Computed values

When substitutional Hg on the In site in cubic indium germanate (1 in 8) is calculated with BLYP, the calculated widest DOS gap near the Fermi level EF is 1.349 eV and the calculated energy gap between occupied and unoccupied states is 0.000 eV. Experiment gives undoped In2Ge2O7 (C2/m) a band gap of 4.43 eV.

We ran DFT (r2SCAN) on substitutional Si on the Ga site in SrMnGa2Ge (space group P2/m, #10) (1 in 12) (remark: doubtful) and found that its lattice parameter a is 4.701 angstrom, its cell parameter along the b axis is 4.714 angstrom, its cell length c is 4.700 angstrom, its average bond length at the dopant site (2 nearest neighbors) is 2.258 angstrom and its volume change per atom is -0.792 %.

We ran LAK on a neutral native Si interstitial in Ge3Si3N8 (space group P-6, #174) (28-atom cell, from the pure elements) (remark: doubtful: it includes the strain energy of another functional's geometry) and found that its formation energy is 3.98 eV.

When substitutional Pd on the In site (site 2 of 2) in rhombohedral indium monoselenide (1 in 14) is calculated with r2SCAN+D3(BJ), the calculated widest DOS gap near the Fermi level EF is 0.302 eV and the calculated energy gap between occupied and unoccupied states is 0.000 eV. When undoped InSe (γ, R3m) is measured, the band gap is 1.29 eV.

When Li4NpO5 (space group I4/m, #87) is calculated with DFT (r2SCAN), the ΔHf is -2.63 eV atom⁻¹.

When substitutional W on the Ta site (site 2 of 2) in K2BaTa3O9 (space group P-3m1, #164) (1 in 6) is calculated with hybrid DFT (HSE06) (remark: doubtful: it includes the strain energy of another functional's geometry), the ΔE_sub is 3.27 eV.

When Y6PSe3S2(010) (space group C2/m, #12) (11.8 Å film) is calculated with DFT (r2SCAN), the ⟨dNN⟩ is 2.743 angstrom, the film thickness measured between the outermost atomic centers is 10.27 angstrom and the minimum atomic pair distance r_min is 2.637 angstrom.

When substitutional Hg on the Zn site in YScAgZn (space group F-43m, #216) (1 in 8) is calculated with DFT (PBEsol), the ΔE_sub is -0.49 eV.